DFT results

Task: estimate the rev-vdW-DF2 result for the carbon-depositing step COH* → OH* + C* on mixed cobalt/silicon-terminated CoSi2(110) (remark: not checked against measurements).
Answer: ΔE_rxn (species adsorbed separately) -0.84 eV

Q: What does ωB97M-V//PBE0-D3(BJ) give for the gas-phase reaction Al(OiPr)3 + NH3 → Al(NH2)(OiPr)2 + iPrOH (remark: not checked against measurements)?
A: The molar enthalpy of reaction, Δ_rH_m, at 298 K is 47.8 kJ mol⁻¹, the Gibbs energy change on reaction at 298 K and 1 bar is 30 kJ mol⁻¹, the Gibbs energy change on reaction at 500 K and 1 bar is 15 kJ mol⁻¹ and the Gibbs energy change on reaction at 700 K and 1 bar is 0.0 kJ mol⁻¹.

Task: estimate the HSE06 on r2SCAN geometries (VASP) result for Sb on In's site at the intrinsic stacking fault on (111) in InP [No. 216] (in the q = 0 charge state) (remark: not checked against measurements).
Answer: ΔE_seg (site adjacent to the fault plane, nearest position, negative = segregation favored) -0.097 eV

Q: What does HISS give for v_Al in corundum (Al2O3) (spin state with total moment 3 μB for defect charge +2 and 2 μB for defect charge +1) (remark: the same atoms are lower as another defect; such values missed their lab check)?
A: The reorganization energy in charge state +2, from the optimized geometry of charge state +1 is 1.53 eV, the HR factor, q = +2, starting at the q = +1 geometry is 22, the effective phonon energy at charge +2, +2/+1 configuration coordinate is 62 meV, the reorganization energy in charge state +1, from the optimized geometry of charge state +2 is 1.69 eV, the HR factor, q = +1, starting at the q = +2 geometry is 23 and the effective phonon energy at charge +1, +2/+1 configuration coordinate is 67 meV.